At the r2SCAN+rVV10 level, orthorhombic KRh2Sb2 (Pnma) shows a bulk modulus K of 82 GPa.
At the r²SCAN level, half-Heusler HfRhAs (F-43m) shows a bulk modulus K of 165 GPa.